monoclinic Bi3SnS6 (No. 11); r²SCAN+rVV10; average volume per atom 25.7 Å³ per atom
tetragonal Na2SnGeO5 (No. 129); r²SCAN; electric field gradient Vzz at Ge 2.04 ×10²¹ V/m²; asymmetry parameter of the electric field gradient at Ge 0.00; absolute value of eQV_zz/h at the germanium nucleus 9.66 MHz; highest ν_NQR(Ge) 1.61 MHz
monoclinic FrGaS2 (No. 15); r²SCAN+rVV10; number of 4s electrons per gallium atom in filled states 0.9; occupied Ga 4s band centre relative to the VBM -6.80 eV; number of 4p electrons per gallium atom in filled states 1.7; number of 3p electrons per sulfur atom in filled states 4.8; occupied S 3p band centre relative to the VBM -1.46 eV
BiIrBr6 (C2); r²SCAN+SOC; energy separation of the spin-split valence bands 370 meV; conduction-electron spin splitting 140 meV